Simulation summary

YAgSe₂ (space group P2₁2₁2₁, No. 19) by DFT (r2SCAN) → m*_DOS,e 1.61 m₀, minimum directional electron effective mass 0.48 m₀, maximum directional electron effective mass 3.56 m₀, vertical energy gap from the conduction band edge to the next band up 0.02 eV, DOS effective mass m_d* for holes 0.61 m₀, effective hole mass m_h* along the direction of smallest mass 0.47 m₀
BiCl3 (space group R-3c) by r2SCAN+D4 → m*_DOS,e 1.35 m₀, smallest vertical gap to the next band up among states near the conduction band edge 0.00 eV, minimum directional electron effective mass 0.54 m₀, maximum directional electron effective mass 0.58 m₀, vertical energy gap from the conduction band edge to the next band up 0.76 eV, DOS effective mass m_d* for holes 0.43 m₀
Cs2Cd2IBr5 (space group I422) by r2SCAN+rVV10 → m*_DOS,e 0.24 m₀, minimum directional electron effective mass 0.21 m₀, maximum directional electron effective mass 0.27 m₀, vertical energy gap from the conduction band edge to the next band up 3.85 eV, DOS effective mass m_d* for holes 2.36 m₀, effective hole mass m_h* along the direction of smallest mass 1.07 m₀
tetragonal strontium magnesium molybdenum oxide by DFT (r2SCAN) → m*_DOS,e 2.77 m₀, minimum directional electron effective mass 0.92 m₀, maximum directional electron effective mass 1.63 m₀, vertical energy gap from the conduction band edge to the next band up 1.00 eV, DOS effective mass m_d* for holes 8.23 m₀, effective hole mass m_h* along the direction of smallest mass 1.35 m₀
NaGe2H2(OH) (space group P-3m1) by r2SCAN+rVV10 → m*_DOS,e 0.26 m₀, minimum directional electron effective mass 0.07 m₀, maximum directional electron effective mass 23.74 m₀, vertical energy gap from the conduction band edge to the next band up 0.23 eV, DOS effective mass m_d* for holes 2.11 m₀, effective hole mass m_h* along the direction of smallest mass 0.27 m₀
vacancy-ordered double perovskite Rb₂HfBr₆ by r2SCAN+rVV10 → m*_DOS,e 7.61 m₀, minimum directional electron effective mass 1.64 m₀, maximum directional electron effective mass 1.64 m₀, vertical energy gap from the conduction band edge to the next band up 0.00 eV, DOS effective mass m_d* for holes 5.89 m₀, effective hole mass m_h* along the direction of smallest mass 1.48 m₀
Ba₃PbS₄ (space group I4/mmm, No. 139) by DFT (r2SCAN) → m*_DOS,e 0.89 m₀, minimum directional electron effective mass 0.24 m₀, maximum directional electron effective mass 4.43 m₀, vertical energy gap from the conduction band edge to the next band up 0.19 eV, DOS effective mass m_d* for holes 0.92 m₀, effective hole mass m_h* along the direction of smallest mass 0.33 m₀
NaSnAs (space group Pca21) by DFT (r2SCAN) → m*_DOS,e 1.11 m₀, minimum directional electron effective mass 0.23 m₀, maximum directional electron effective mass 0.97 m₀, vertical energy gap from the conduction band edge to the next band up 0.15 eV, DOS effective mass m_d* for holes 1.48 m₀, effective hole mass m_h* along the direction of smallest mass 0.69 m₀
CsCd₄As₂I₃ (space group P4₂/mmc, No. 131) by r2SCAN+rVV10 → m*_DOS,e 0.15 m₀, minimum directional electron effective mass 0.14 m₀, maximum directional electron effective mass 0.21 m₀, vertical energy gap from the conduction band edge to the next band up 0.33 eV, DOS effective mass m_d* for holes 3.96 m₀, effective hole mass m_h* along the direction of smallest mass 0.43 m₀
RbFeSe₂ (space group C2/c, No. 15) by r2SCAN+rVV10 → m*_DOS,e 4.58 m₀, minimum directional electron effective mass 2.16 m₀, maximum directional electron effective mass 11.5 m₀, vertical energy gap from the conduction band edge to the next band up 0.13 eV, DOS effective mass m_d* for holes 1.75 m₀, effective hole mass m_h* along the direction of smallest mass 0.63 m₀
NaSrP (space group P-62m, No. 189) by DFT (r2SCAN) → m*_DOS,e 0.416 m₀, minimum directional electron effective mass 0.163 m₀, maximum directional electron effective mass 0.801 m₀, vertical energy gap from the conduction band edge to the next band up 0.20 eV, DOS effective mass m_d* for holes 0.765 m₀, effective hole mass m_h* along the direction of smallest mass 0.23 m₀
beta-indium(II) selenide (space group P6₃/mmc, No. 194) by DFT (r2SCAN) → m*_DOS,e 0.12 m₀, minimum directional electron effective mass 0.09 m₀, maximum directional electron effective mass 0.15 m₀, vertical energy gap from the conduction band edge to the next band up 1.29 eV, DOS effective mass m_d* for holes 0.71 m₀, effective hole mass m_h* along the direction of smallest mass 0.11 m₀; vs lab value: InSe (hexagonal): hole mass 0.5 m_e (in the basal plane); InSe (phase not stated): electron mass 0.143 m_e